First-principles data

Formula & Space group & Functional & Density ρ [g/cm3] & Decomposition energy ΔE$_{d}$ (compound minus competing phases) [meV atom⁻¹] & Crystal binding energy relative to isolated atoms [eV per atom] & Density of states at the Fermi level [per eV per atom] \\
\hline
MgRu2Si & Fm-3m & r2SCAN meta-GGA & 8.03 & 70 & 5.10 & 0.80 \\
BaMg11Hg & C2/m & r2SCAN+rVV10 & 3.14 & 17 & 1.87 & 0.38 \\